First-principles data

Na<sub>8</sub>As<sub>2</sub>S in C2/m, monoclinic; r²SCAN+rVV10; net moment 0.0 μB per atom
BaLaAlTiO<sub>6</sub> in F-43m, cubic; HSE; net moment 0.0 μB per atom
Y<sub>10</sub>Pt<sub>5</sub>Bi in P4/nbm, tetragonal; r²SCAN (remark: the magnetic order is undecided); net moment 0.1 μB per atom
La<sub>2</sub>O<sub>2</sub>(SeO<sub>4</sub>) in C2/c, monoclinic; HSE; net moment 0.0 μB per atom
Ca7Re8O32 in P-4; r²SCAN; net moment 0.0 μB per atom
CuZnP in F-43m, cubic; GGA-PBEsol; net moment 0.0 μB per atom
Ag2In2GeSe6 in Cc; r²SCAN+rVV10; net moment 0.0 μB per atom
Hf<sub>3</sub>Zr<sub>3</sub>Ta<sub>2</sub>O<sub>6</sub>N<sub>2</sub>S<sub>8</sub> in P1, triclinic; r²SCAN; net moment 0.0 μB per atom
ScMo<sub>4</sub>N<sub>6</sub> in P-31m, trigonal; r²SCAN; net moment 0.0 μB per atom
CsCl-type TlBr in Pm-3m; r²SCAN+rVV10; net moment 0.0 μB per atom
La<sub>15</sub>TcO<sub>16</sub>Se<sub>4</sub>S<sub>8</sub> in Pmm2, orthorhombic; r²SCAN; net moment 0.0 μB per atom
KZrAsSe in R3m; r²SCAN; net moment 0.0 μB per atom
Cr<sub>2</sub>TiN<sub>2</sub>H in P-3m1, trigonal; r²SCAN; net moment 0.0 μB per atom
Ag<sub>2</sub>MgGeO<sub>4</sub> in C2/m, monoclinic; r²SCAN; net moment 0.0 μB per atom
ThCu<sub>6</sub>Ga<sub>6</sub> in Immm, orthorhombic; GGA-PBEsol; net moment 0.0 μB per atom
La2O2Te in Amm2; r²SCAN; net moment 0.0 μB per atom
Cu2BeGeS4 in I-4; r²SCAN; net moment 0.0 μB per atom
SnO(SO<sub>4</sub>) in P-1, triclinic; HSE; net moment 0.0 μB per atom
LiY<sub>3</sub>SiS<sub>7</sub> in P6<sub>3</sub>, hexagonal; r²SCAN; net moment 0.0 μB per atom
SrAg<sub>2</sub>SiSe<sub>4</sub> in I222, orthorhombic; r²SCAN+rVV10; net moment 0.0 μB per atom
PbGd15O24 in P1; r²SCAN (remark: the magnetic order is undecided); net moment 0.0 μB per atom
LiAgF<sub>4</sub> in C2/c, monoclinic; r²SCAN+rVV10; net moment 0.0 μB per atom
Mg3NiTi4N8 in R-3m; r²SCAN; net moment 0.0 μB per atom
Ni<sub>6</sub>Mo<sub>2</sub>Sb<sub>2</sub>O<sub>17</sub> in P-1, triclinic; r²SCAN+U+rVV10; net moment 0.0 μB per atom
TiWFe4Al2 in P4/mmm; r²SCAN; net moment 0.0 μB per atom
Ga<sub>6</sub>SnO<sub>10</sub>F<sub>2</sub> in C2/m, monoclinic; rev-vdW-DF2; net moment 0.0 μB per atom
Ti<sub>3</sub>MoC<sub>4</sub> in P6<sub>3</sub>/mmc, hexagonal; r²SCAN; net moment 0.0 μB per atom
PbAs<sub>2</sub>O<sub>6</sub> in P-31m, trigonal; HSE; net moment 0.0 μB per atom
Zr<sub>3</sub>Ti<sub>2</sub>Si<sub>3</sub> in Pnma, orthorhombic; r²SCAN; net moment 0.0 μB per atom
BaMgO<sub>2</sub> in Cmcm, orthorhombic; r²SCAN; net moment 0.0 μB per atom
NbNi<sub>6</sub>Ga in Pm-3m, cubic; r²SCAN; net moment 0.0 μB per atom
L10 NiPd; r²SCAN; net moment 0.6 μB per atom